diamond cubic silicon in No. 227, aluminum–vacancy pair, charge -2, spin 1/2, about C2h symmetry, nucleus: Si with 4 Si at 2.36 to 2.39 Å, 4.02 Å from the atom with the most spin, mean of 4 alike by DD-PBE0 on HSE06 geometries → Voronoi spin population of the atom 0.009 electrons